DFT results

compound  symmetry  system  theory  remark  result
CuIr2Zr  P4/mmm  neutral carbon in an interstitial position (C_i), 32-atom cell  mBEEF  -  density of states within about 0.4 eV of the Fermi level 0.459 states/eV per atom
AsB2Nb5  Fmmm  -  r²SCAN+D3(BJ)  -  density of states within about 0.4 eV of the Fermi level 0.271 states/eV per atom
AlRu5Ti4  P4/mmm  hafnium incorporated on the titanium sublattice (HfTi) (14-fold site), 25% Hf  PBEsol  -  density of states within about 0.4 eV of the Fermi level 0.302 states/eV per atom
Ca2Ag5Zn5  Pmmm  -  r²SCAN+rVV10  -  density of states within about 0.4 eV of the Fermi level 0.409 states/eV per atom
Cr3Mo5N8  P3m1  -  HSE06  -  density of states within about 0.4 eV of the Fermi level 0.332 states/eV per atom
Bi2NiTi6  P31m  neutral oxygen in an interstitial position (O_i), 27-atom cell  LDA  -  density of states within about 0.4 eV of the Fermi level 0.973 states/eV per atom
CaSc4Se5  C2/m  -  r²SCAN+SOC  -  density of states within about 0.4 eV of the Fermi level 0.480 states/eV per atom
B6C  R-3m  gallium incorporated on the boron sublattice (GaB) (next to 1 C), 1 in 48  r²SCAN  -  density of states within about 0.4 eV of the Fermi level 0.128 states/eV per atom
Nb4O9Sr2Ta  P4/mmm  selenium incorporated on the oxygen sublattice (SeO) (next to 2 Ta), 1 in 18  PBEsol  -  density of states within about 0.4 eV of the Fermi level 0.240 states/eV per atom
CoIn5La  P4/mmm  -  PBEsol  -  density of states within about 0.4 eV of the Fermi level 0.474 states/eV per atom
F6LiW  Fm-3m  sodium incorporated on the lithium sublattice (NaLi), 1 in 4  HSE06  doubtful: the average over energy may be far from the value at the Fermi level itself, and can even change the other way  density of states within about 0.4 eV of the Fermi level 0.378 states/eV per atom
LaPdHg  P31m  neutral Hg vacancy, 27-atom cell  mBEEF  -  density of states within about 0.4 eV of the Fermi level 0.695 states/eV per atom
Ag5CuSn2  Fmm2  Ni substituting for Ag (site 2 of 5), 1 in 20  HSE06  -  density of states within about 0.4 eV of the Fermi level 0.260 states/eV per atom
Fe2NbP2Zr  Pmn21  -  HSE03  -  density of states within about 0.4 eV of the Fermi level 0.453 states/eV per atom
In4N3P  P3m1  neutral vacant nitrogen site (VN) (site 2 of 3), 32-atom cell  v2-sregTM  -  density of states within about 0.4 eV of the Fermi level 0.136 states/eV per atom
CTi2  Fd-3m  barium incorporated on the titanium sublattice (BaTi), 12.5% Ba  PBEsol  -  density of states within about 0.4 eV of the Fermi level 0.705 states/eV per atom
NiPd2Zn3  P4/mmm  -  SG4  -  density of states within about 0.4 eV of the Fermi level 0.293 states/eV per atom
orthorhombic Cu2GeSe3  Imm2  tellurium incorporated on the selenium sublattice (TeSe) (next to 2 Cu and 2 Ge), 1 in 15  LDA  -  density of states within about 0.4 eV of the Fermi level 0.209 states/eV per atom
FNPd  P-1  sulfur incorporated on the fluorine sublattice (SF), 1 in 12  optPBE-vdW  -  density of states within about 0.4 eV of the Fermi level 0.286 states/eV per atom
As3S2  C2/m  -  vdW-DF-C09  -  density of states within about 0.4 eV of the Fermi level 0.390 states/eV per atom
Ga3Mn2  P4/m  tin incorporated on the gallium sublattice (SnGa) (next to 8 Ga and 4 Mn), 1 in 18  r²SCAN+rVV10  -  density of states within about 0.4 eV of the Fermi level 0.448 states/eV per atom; spin polarisation near the Fermi level -10.96 %; largest spin moment on one atom 3.401 μB
La2PtPdP2  P-6m2  -  PBEsol  -  density of states within about 0.4 eV of the Fermi level 0.396 states/eV per atom
CuHf4Ir3  I4/mmm  zirconium incorporated on the hafnium sublattice (ZrHf), 25% Zr  HISS  -  density of states within about 0.4 eV of the Fermi level 0.379 states/eV per atom
Ba2InSr  P4/mmm  tin incorporated on the indium sublattice (SnIn), 10% Sn  rev-vdW-DF2  -  density of states within about 0.4 eV of the Fermi level 1.145 states/eV per atom
Mg5Ni  P-62m  neutral Mg vacancy (next to 10 Mg and 2 Ni), 36-atom cell  r²SCAN  -  density of states within about 0.4 eV of the Fermi level 0.447 states/eV per atom
AuBaSn  P63/mmc  bismuth incorporated on the tin sublattice (BiSn), 1 in 8  PBEsol  -  density of states within about 0.4 eV of the Fermi level 0.755 states/eV per atom
rock-salt ZrC  Fm-3m  Cd substituting for Zr, 1 in 16  PBEsol  -  density of states within about 0.4 eV of the Fermi level 0.248 states/eV per atom
Ga2InLaPt  P4/nmm  neutral vacant platinum site (VPt), 30-atom cell  HSE06  -  density of states within about 0.4 eV of the Fermi level 0.344 states/eV per atom
AgPt3Sc4  R-3m  -  SCAN+rVV10  -  density of states within about 0.4 eV of the Fermi level 0.567 states/eV per atom
AlBa2Ge4Mg3  P-4m2  arsenic incorporated on the germanium sublattice (AsGe) (site 1 of 3), 12.5% As  PBEsol  -  density of states within about 0.4 eV of the Fermi level 0.208 states/eV per atom
Np2TaRh9  P-3m1  -  HISS  doubtful: the cell isn't fully relaxed  density of states within about 0.4 eV of the Fermi level 0.451 states/eV per atom; spin polarisation near the Fermi level 0.27 %; largest spin moment on one atom 2.879 μB; energy of mixing from NpRh3 and TaRh3 in the Pm-3m structure 14.19 meV/atom
Ba4Bi5Sn2  P-1  neutral oxygen in an interstitial position (O_i), 33-atom cell  BLYP  -  density of states within about 0.4 eV of the Fermi level 0.460 states/eV per atom